[r2SCAN] Hg2Zn2Se3Te (space group P-4m2), neutral F interstitial, 32-atom cell, from the pure elements: ΔEf = -1.9 eV
[r2SCAN] GaOSr3 (space group Pm-3m), neutral Sr on the Ga site (SrGa), relative to the pure elements, supercell of 40 atoms (remark: doubtful): ΔEf = 2.9 eV
[LDA] BaHf2O6Pb (space group Amm2), neutral interstitial Ba (Ba_i), relative to the pure elements, supercell of 30 atoms (remark: doubtful: it includes the strain energy of another functional's geometry): ΔEf = 0.6 eV
[PET-OMat-S (machine-learned potential)] BaSiSr (space group Pnma), neutral Sr on the Ba site (SrBa), relative to the pure elements, supercell of 24 atoms: ΔEf = 0.0 eV
[r2SCAN] GeIrV6 (space group Pm-3), neutral vacant Ir site (Va_Ir), relative to the pure elements, supercell of 32 atoms: ΔEf = 5.4 eV
[vdW-DF3-opt2] PdPt3Si4Zr2 (space group P-4m2), neutral interstitial Si (Si_i), relative to the pure elements, supercell of 40 atoms (remark: doubtful: it includes the strain energy of another functional's geometry): ΔEf = 3.0 eV
[HSE06] Ir2VW (space group P4/mmm), neutral interstitial He atom (He_i), relative to the pure elements, supercell of 32 atoms (remark: doubtful: it includes the strain energy of another functional's geometry): ΔEf = 5.0 eV
[rMS-RPBEl] Pt5ZnAs (space group P4/mmm), neutral B interstitial, 28-atom cell, from the pure elements (remark: doubtful: it includes the strain energy of another functional's geometry): ΔEf = 0.5 eV